Calculated properties

compound, space group, case, theory, remark, result
a-Ru35W65, -, quenched from the melt, DFT (PBEsol), one sample is partly crystalline; a learned potential made the glass, typical dNN(Ru–Ru) 2.62 Å; typical nearest-neighbor distance dNN from Ru sites to W atoms 2.53 Å; typical dNN(W–W) 2.61 Å
nickel monosilicide (NiSi), "Pnma, no. 62", "Ru randomly substituted for Ni, concentration 12% on the nickel sublattice, 6.2 per 100 sites overall", DFT (PBEsol), "a cell changed shape, which a film might not allow", typical nearest-neighbor distance d(Ru–Ru) 3.55 Å; typical interatomic distance from ruthenium to the closest nickel atom 2.73 Å; typical interatomic distance from ruthenium to the closest silicon atom 2.32 Å; typical nearest-neighbor distance d(Ni–Ni) 2.67 Å; typical interatomic distance from nickel to the closest silicon atom 2.28 Å; typical nearest-neighbor distance d(Si–Si) 2.62 Å